First-principles data

α-quartz SiO2(0001) with 9.7 OH per nm² before adsorption, all in geminal Si(OH)2 pairs, after taking up 5.6 HF per nm², 1.44 nm² surface cell by r²SCAN+rVV10 -> pre-modification mean Bader charge, lifted surface O bonded to 1 added H -1.49 e, mean q_Bader(O) after modification, lifted surface O bonded to 1 added H atoms -1.22 e
initially bare Ag(100), after adsorbing 0.8 Br per nm², 1.33 nm² cell by r²SCAN+rVV10 -> mean Bader charge before modification of surface Ag bonded to 1 Br of the added atoms -0.02 e, mean Bader charge of surface Ag bonded to 1 added Br, after modification 0.09 e, initial mean bond distance to back-bonded Ag neighbors, intact bonds, for surface Ag that takes up 1 added Br 2.870 Å, mean bond distance from surface Ag carrying 1 added Br to its back-bonded Ag neighbors, intact bonds, after modification 2.893 Å
initially bare amorphous HfO2, after adsorbing 5.0 HF per nm², 1.20 nm² cell by r²SCAN+rVV10 (remark: a rebuilt layer, which a real surface needn't reach; one patch of a glass that a learned potential made) -> pre-modification mean Bader charge, lifted surface O bonded to 2 added H -1.32 e, mean q_Bader(O) after modification, lifted surface O bonded to 2 added H atoms -1.26 e, average length of the intact O–Hf back bonds before surface modification (lifted surface O bonded to 2 added H) 1.967 Å, O–Hf bond length following modification, averaged over the intact back bonds of raised surface O bonded to 2 added H 2.223 Å
silicon (100)-(2×1) with a single hydrogen on each dimer atom, after 5.1 H per nm² are replaced by fluorine, 1.18 nm² surface cell by r²SCAN+rVV10 -> mean Bader charge before modification of surface Si bonded to 1 F of the added atoms 0.68 e, mean Bader charge of surface Si bonded to 1 added F, after modification 0.87 e, initial mean bond distance to back-bonded Si neighbors, intact bonds, for surface Si that takes up 1 added F 2.373 Å, mean bond distance from surface Si carrying 1 added F to its back-bonded Si neighbors, intact bonds, after modification 2.376 Å
restructured hydroxylated hexagonal La2O3(0001) carrying OH, following ligand exchange of 5.0 OH nm⁻² for F, 1.20 nm² surface cell by r²SCAN+rVV10 -> mean Bader charge before modification of surface La bonded to 2 F of the added atoms 2.13 e, mean Bader charge of surface La bonded to 2 added F, after modification 2.16 e, initial mean bond distance to back-bonded O neighbours, intact bonds, for surface La that takes up 2 added F 2.523 Å, mean La–O back-bond length after modification, intact back bonds of surface La bonded to 2 added F 2.514 Å
hydroxylated bixbyite In2O3(111), with 3.4 bridging OH per nm², after adsorbing 2.3 HF per nm², 1.78 nm² cell by r²SCAN+rVV10 (remark: a rebuilt layer, which a real surface needn't reach) -> mean Bader charge before modification of surface In bonded to 1 F of the added atoms 1.93 e, mean Bader charge of surface In bonded to 1 added F, after modification 1.99 e, initial mean bond distance to back-bonded O neighbours, intact bonds, for surface In that takes up 1 added F 2.178 Å, mean In–O back-bond length after modification, intact back bonds of surface In bonded to 1 added F 2.208 Å
hydroxylated anatase TiO2(001) with 4.7 terminal OH/nm² after adsorption of 6.2 HCl/nm², 1.28 nm² surface cell by r²SCAN+rVV10 -> mean Bader charge before modification of surface O bonded to 1 H of the added atoms -1.13 e, mean Bader charge of surface O bonded to 1 added H, after modification -1.23 e, initial mean bond distance to back-bonded Ti neighbours, intact bonds, for surface O that takes up 1 added H 1.809 Å, mean O–Ti back-bond length after modification, intact back bonds of surface O bonded to 1 added H 2.009 Å
H/InP(110) with 2.7 H atoms nm⁻² adsorbed on the originally clean surface, 1.47 nm² surface cell by r²SCAN+rVV10 -> mean Bader charge before modification of surface In bonded to 1 H of the added atoms 0.87 e, mean Bader charge of surface In bonded to 1 added H, after modification 1.00 e, initial mean bond distance to back-bonded P neighbours, intact bonds, for surface In that takes up 1 added H 2.512 Å, mean In–P back-bond length after modification, intact back bonds of surface In bonded to 1 added H 2.580 Å
initially bare Cu(110), after adsorbing 1.4 Br per nm², 0.72 nm² cell by r²SCAN+rVV10 -> mean Bader charge before modification of surface Cu bonded to 1 Br of the added atoms 0.00 e, mean Bader charge of surface Cu bonded to 1 added Br, after modification 0.17 e, initial mean bond distance to back-bonded Cu neighbors, intact bonds, for surface Cu that takes up 1 added Br 2.474 Å, mean bond distance from surface Cu carrying 1 added Br to its back-bonded Cu neighbors, intact bonds, after modification 2.514 Å
initially bare α-Al2O3(0001), after replacing 2.9 O per nm² by 2 Cl each, 1.37 nm² cell by r²SCAN+rVV10 -> mean Bader charge before modification of surface Al bonded to 1 Cl of the added atoms 2.56 e, mean Bader charge of surface Al bonded to 1 added Cl, after modification 2.56 e, initial mean bond distance to back-bonded O neighbours, intact bonds, for surface Al that takes up 1 added Cl 1.741 Å, mean Al–O back-bond length after modification, intact back bonds of surface Al bonded to 1 added Cl 1.810 Å
rearranged fluorine-terminated β-Ga2O3(010) slab (terminal and bridging F) after HF adsorption at 5.8 molecules nm⁻², 1.37 nm² surface cell by r²SCAN+rVV10 (remark: a rebuilt layer, which a real surface needn't reach) -> pre-modification mean Bader charge, lifted surface O bonded to 2 added H -1.32 e, mean q_Bader(O) after modification, lifted surface O bonded to 2 added H atoms -1.20 e, average length of the intact O–Ga back bonds before surface modification (lifted surface O bonded to 2 added H) 1.862 Å, O–Ga bond length following modification, averaged over the intact back bonds of raised surface O bonded to 2 added H 2.013 Å
initially bare TiN(100), after adsorbing 5.6 H per nm², 0.71 nm² cell by r²SCAN+rVV10 (remark: a rebuilt layer, which a real surface needn't reach) -> mean Bader charge before modification of surface N bonded to 2 H of the added atoms -1.78 e, mean Bader charge of surface N bonded to 2 added H, after modification -1.34 e, initial mean bond distance to back-bonded Ti neighbours, intact bonds, for surface N that takes up 2 added H 2.116 Å, mean N–Ti back-bond length after modification, intact back bonds of surface N bonded to 2 added H 2.181 Å
reconstructed clean β-Si3N4(0001) surface after replacement of 1.3 N atoms per nm² with 3 F each, 1.50 nm² surface cell by r²SCAN+rVV10 (remark: a rebuilt layer, which a real surface needn't reach) -> mean Bader charge before modification of surface Si bonded to 1 F of the added atoms 3.08 e, mean Bader charge of surface Si bonded to 1 added F, after modification 3.25 e, initial mean bond distance to back-bonded N neighbours, intact bonds, for surface Si that takes up 1 added F 1.769 Å, mean Si–N back-bond length after modification, intact back bonds of surface Si bonded to 1 added F 1.726 Å
rearranged surface-fluorinated wz-ZnO(10-10) slab bearing F, with HF adsorbed at an areal density of 4.5 nm⁻², 1.34 nm² surface cell by r²SCAN+rVV10 (remark: a rebuilt layer, which a real surface needn't reach) -> pre-modification mean Bader charge, lifted surface O bonded to 1 added H -1.27 e, mean q_Bader(O) after modification, lifted surface O bonded to 1 added H atoms -1.25 e
initially bare RuAl(110), after adsorbing 12.0 I per nm², 1.00 nm² cell by r²SCAN+rVV10 (remark: a rebuilt layer, which a real surface needn't reach; r2SCAN+rVV10's magnetism here may be an artefact) -> pre-modification mean Bader charge, lifted surface Al bonded to 4 added I 1.72 e, mean q_Bader(Al) after modification, lifted surface Al bonded to 4 added I atoms 2.19 e
4H-SiC(0001), with one H on each top Si atom, after adsorbing 4.1 HCl per nm², 0.98 nm² cell by r²SCAN+rVV10 (remark: a rebuilt layer, which a real surface needn't reach; on the hexagonally stacked one of this polytype's two terraces) -> pre-modification mean Bader charge, lifted surface C bonded to 2 added H -2.89 e, mean q_Bader(C) after modification, lifted surface C bonded to 2 added H atoms -1.50 e, average length of the intact C–Si back bonds before surface modification (lifted surface C bonded to 2 added H) 1.879 Å, C–Si bond length following modification, averaged over the intact back bonds of raised surface C bonded to 2 added H 1.871 Å
amorphous InGaZnO4 with 1.7 HBr nm⁻² adsorbed on the clean surface, 1.16 nm² surface cell by r²SCAN+rVV10 (remark: a rebuilt layer, which a real surface needn't reach; one patch of a glass that a learned potential made) -> mean Bader charge before modification of surface Ga bonded to 1 Br of the added atoms 1.89 e, mean Bader charge of surface Ga bonded to 1 added Br, after modification 1.78 e, initial mean bond distance to back-bonded O neighbours, intact bonds, for surface Ga that takes up 1 added Br 1.881 Å, mean Ga–O back-bond length after modification, intact back bonds of surface Ga bonded to 1 added Br 1.851 Å
Si0.5Ge0.5(100)-(2×1), with one H on each dimer atom, after adsorbing 2.4 HF per nm², 1.23 nm² surface cell by r²SCAN+rVV10 (remark: a rebuilt layer, which a real surface needn't reach; one random arrangement of the alloy) -> pre-modification mean Bader charge, lifted surface Si bonded to 3 added F 0.76 e, mean q_Bader(Si) after modification, lifted surface Si bonded to 3 added F atoms 2.56 e
MgO(100), initially unterminated, after 11.4 O/nm² were exchanged for 2 F each, 1.41 nm² surface cell by r²SCAN+rVV10 (remark: a rebuilt layer, which a real surface needn't reach; the slab may be too thin) -> pre-modification mean Bader charge, lifted surface Mg bonded to 5 added F 1.74 e, mean q_Bader(Mg) after modification, lifted surface Mg bonded to 5 added F atoms 1.79 e
initially clean rutile SnO2(110) with 0.8 adsorbed HCl molecules per nm², 1.29 nm² surface cell by r²SCAN+rVV10 (remark: sensitive to the slab's thickness) -> mean Bader charge before modification of surface Sn bonded to 1 Cl of the added atoms 2.53 e, mean Bader charge of surface Sn bonded to 1 added Cl, after modification 2.52 e, initial mean bond distance to back-bonded O neighbours, intact bonds, for surface Sn that takes up 1 added Cl 2.035 Å, mean Sn–O back-bond length after modification, intact back bonds of surface Sn bonded to 1 added Cl 2.086 Å
initially bare AlN(10-10), after replacing 2.2 N per nm² by 3 Br each, 0.93 nm² cell by r²SCAN+rVV10 -> mean Bader charge before modification of surface Al bonded to 1 Br of the added atoms 2.45 e, mean Bader charge of surface Al bonded to 1 added Br, after modification 2.47 e, initial mean bond distance to back-bonded N neighbours, intact bonds, for surface Al that takes up 1 added Br 1.838 Å, mean Al–N back-bond length after modification, intact back bonds of surface Al bonded to 1 added Br 1.871 Å
Br-covered Pt(111) at a coverage of 15.0 Br atoms/nm², starting from the clean surface, 0.80 nm² surface cell by r²SCAN+rVV10 (remark: a rebuilt layer, which a real surface needn't reach; r2SCAN+rVV10's magnetism here may be an artefact) -> pre-modification mean Bader charge, lifted surface Pt bonded to 6 added Br -0.06 e, mean q_Bader(Pt) after modification, lifted surface Pt bonded to 6 added Br atoms 0.59 e
Cl/GaAs(110) with 5.9 Cl atoms nm⁻² adsorbed on the originally clean surface, 1.35 nm² surface cell by r²SCAN+rVV10 (remark: a rebuilt layer, which a real surface needn't reach) -> pre-modification mean Bader charge, lifted surface Ga bonded to 2 added Cl 0.68 e, mean q_Bader(Ga) after modification, lifted surface Ga bonded to 2 added Cl atoms 1.11 e, average length of the intact Ga–As back bonds before surface modification (lifted surface Ga bonded to 2 added Cl) 2.417 Å, Ga–As bond length following modification, averaged over the intact back bonds of raised surface Ga bonded to 2 added Cl 2.507 Å
initially bare (10-10)-oriented GaN after a surface uptake of 2.0 × 10¹⁴ HF/cm², 0.99 nm² surface cell by r²SCAN+rVV10 -> mean Bader charge before modification of surface Ga bonded to 1 F of the added atoms 1.55 e, mean Bader charge of surface Ga bonded to 1 added F, after modification 1.80 e, initial mean bond distance to back-bonded N neighbours, intact bonds, for surface Ga that takes up 1 added F 1.867 Å, mean Ga–N back-bond length after modification, intact back bonds of surface Ga bonded to 1 added F 1.931 Å
O/diamond(100), coverage 23.7 O nm⁻², adsorbed on the clean 2×1 reconstruction with symmetric dimers, 1.01 nm² surface cell by r²SCAN+rVV10 (remark: a rebuilt layer, which a real surface needn't reach; r2SCAN+rVV10's magnetism here may be an artefact) -> mean Bader charge before modification of surface C bonded to 1 O of the added atoms 0.00 e, mean Bader charge of surface C bonded to 1 added O, after modification 0.71 e, initial mean bond distance to back-bonded C neighbors, intact bonds, for surface C that takes up 1 added O 1.520 Å, mean bond distance from surface C carrying 1 added O to its back-bonded C neighbors, intact bonds, after modification 1.542 Å
N-covered Mo(100) at a coverage of 7.6 N atoms/nm², starting from the clean surface, 0.79 nm² surface cell by r²SCAN+rVV10 (remark: r2SCAN+rVV10's magnetism here may be an artefact) -> mean Bader charge before modification of surface Mo bonded to 1 N of the added atoms 0.05 e, mean Bader charge of surface Mo bonded to 1 added N, after modification 0.31 e, initial mean bond distance to back-bonded Mo neighbors, intact bonds, for surface Mo that takes up 1 added N 2.695 Å, mean bond distance from surface Mo carrying 1 added N to its back-bonded Mo neighbors, intact bonds, after modification 2.745 Å
NiSi(010) (Pnma, b < a and b < c) with 14.2 Cl atoms per nm² adsorbed on the clean surface, 1.13 nm² surface cell by r²SCAN+rVV10 (remark: a rebuilt layer, which a real surface needn't reach; the starting surface has a lower form) -> mean Bader charge before modification of surface Ni bonded to 1 Cl of the added atoms -0.44 e, mean Bader charge of surface Ni bonded to 1 added Cl, after modification -0.22 e, initial mean bond distance to back-bonded Si neighbours, intact bonds, for surface Ni that takes up 1 added Cl 2.309 Å, mean Ni–Si back-bond length after modification, intact back bonds of surface Ni bonded to 1 added Cl 2.310 Å
H-covered W(110) at a coverage of 4.7 H atoms/nm², starting from the clean surface, 0.85 nm² surface cell by r²SCAN+rVV10 -> mean Bader charge before modification of surface W bonded to 1 H of the added atoms -0.07 e, mean Bader charge of surface W bonded to 1 added H, after modification 0.09 e, initial mean bond distance to back-bonded W neighbors, intact bonds, for surface W that takes up 1 added H 2.717 Å, mean bond distance from surface W carrying 1 added H to its back-bonded W neighbors, intact bonds, after modification 2.722 Å